First-principles data

When bulk GaP (F-43m) in which 3.12% of the gallium sites are occupied by boron (impurity density 7.7×10²⁰ cm⁻³) (periodically doped with neutral impurities, r2SCAN cell parameters from before doping, excluding SOC) is calculated with TASK on r2SCAN geometries (remark: not checked against measurements), the v_doped/v_undoped (conduction band velocity, supercell folding corrected, at the filling level for one electron per dopant) is 0.93, the spectral weight retained by the unfolded CB at the energy that one electron per dopant would fill it to is 83 %, the B character of the conduction band at the Fermi level corresponding to one electron per dopant is 2.7 % and the projection of the pristine host conduction band onto the atom the dopant replaces, at the Fermi energy assuming one electron per dopant is 1.9 %.
We ran LAK on r2SCAN geometries on anatase TiO2 (I41/amd) with Sn on 3.12% of the Ti sites (9.1×10²⁰ cm⁻³) (periodic array of neutral dopants, at the undoped r2SCAN lattice, no spin-orbit coupling) (remark: not checked against measurements) and found that its v_doped/v_undoped (conduction band velocity, supercell folding corrected, at the filling level for one electron per dopant) is 0.98, its spectral weight retained by the unfolded CB at the energy that one electron per dopant would fill it to is 90 %, its Sn character of the conduction band at the Fermi level corresponding to one electron per dopant is 0.0 % and its projection of the pristine host conduction band onto the atom the dopant replaces, at the Fermi energy assuming one electron per dopant is 3.0 %.
When silicon-doped γ-InSe, R3m, with Si substituting for 2% of the In atoms (3.4×10²⁰ /cm³) (3D bulk layered phase, charge-neutral ordered dopants, site bonded to 3 Se and 1 In, lower half of its layer along z, undoped r2SCAN+rVV10 cell, 3m dopant site, no spin-orbit) is calculated with LAK on r2SCAN+rVV10 geometries (remark: not checked against measurements; another form is close in energy, and other methods may prefer it), the zone-folding-corrected Fermi velocity ratio vF(doped)/vF(undoped band) is 0.90, the spectral weight of the band crossing EF after unfolding is 92 %, the Si character of the band at the Fermi surface is 4.1 % and the fraction of the band on the replaced host atom prior to doping, at the Fermi surface is 1.4 %.
We ran HSE06 on r2SCAN geometries on 1.4×10²¹ cm⁻³ Be-doped GaAlAs₂ (P-4m2 host, Ga-site dopant fraction 12.5%) (ordered alloy supercell, periodic charge-neutral doping, pristine r2SCAN lattice constants, SOC not included) (remark: not checked against measurements) and found that its zone-folding-corrected Fermi velocity ratio vF(doped)/vF(undoped band) is 0.99, its spectral weight of the band crossing EF after unfolding is 98 %, its Be character of the band at the Fermi surface is 1.7 % and its fraction of the band on the replaced host atom prior to doping, at the Fermi surface is 1.9 %.
We ran r²SCAN on cubic In₂O₃ (space group Ia-3) in which H replaces 1.04% of the O atoms (4.8×10²⁰ cm⁻³) (periodically doped with neutral impurities, r2SCAN cell parameters from before doping, excluding SOC) (remark: not checked against measurements) and found that its zone-folding-corrected Fermi velocity ratio vF(doped)/vF(undoped band) is 0.95, its spectral weight of the band crossing EF after unfolding is 95 %, its H character of the band at the Fermi surface is 0.5 % and its fraction of the band on the replaced host atom prior to doping, at the Fermi surface is 0.4 %.
When cubic In₂O₃ (space group Ia-3) in which I replaces 2.08% of the O atoms (9.5×10²⁰ cm⁻³) (periodically doped with neutral impurities, r2SCAN cell parameters from before doping, excluding SOC) is calculated with HSE06 on r2SCAN geometries (remark: not checked against measurements), the zone-folding-corrected Fermi velocity ratio vF(doped)/vF(undoped band) is 1.01, the spectral weight of the band crossing EF after unfolding is 95 %, the I character of the band at the Fermi surface is 1.6 % and the fraction of the band on the replaced host atom prior to doping, at the Fermi surface is 1.0 %.
We ran LAK on r2SCAN geometries on 3C-SiC (F-43m) containing 3.0×10²¹ cm⁻³ of substitutional O_Si (6.25% of the Si sublattice) (neutral dopants in a periodic supercell, undoped r2SCAN lattice parameters, C2v site symmetry, without SOC) (remark: not checked against measurements) and found that its v_doped/v_undoped (conduction band velocity, supercell folding corrected, at the filling level for one electron per dopant) is 0.85, its spectral weight retained by the unfolded CB at the energy that one electron per dopant would fill it to is 67 %, its O character of the conduction band at the Fermi level corresponding to one electron per dopant is 8.5 % and its projection of the pristine host conduction band onto the atom the dopant replaces, at the Fermi energy assuming one electron per dopant is 4.8 %.
When heavily doped β-Ga₂O₃ (C2/m) in which Ta occupies 2.5% of the Ga positions (N_Ta = 9.5×10²⁰ cm⁻³) (neutral dopant in a periodic supercell, site coordinated by 6 O, undoped r2SCAN lattice parameters, Cs site symmetry, without SOC) is calculated with r²SCAN (remark: not checked against measurements), the zone-folding-corrected Fermi velocity ratio vF(doped)/vF(undoped band) is 0.97, the spectral weight of the band crossing EF after unfolding is 96 %, the Ta character of the band at the Fermi surface is 2.4 % and the fraction of the band on the replaced host atom prior to doping, at the Fermi surface is 1.3 %.